First-principles data

| Formula | Space group | Method | Remark | Result |
|---|---|---|---|---|
| rhombohedral VCu₃S₃Se | R3m, rhombohedral | r2SCAN+SOC | - | hole effective mass (harmonic mean over directions) 0.686 m_e |
| MnPt3Ga2 | P-3m1 | r2SCAN | not the ground state | formation energy -0.65 eV atom⁻¹ |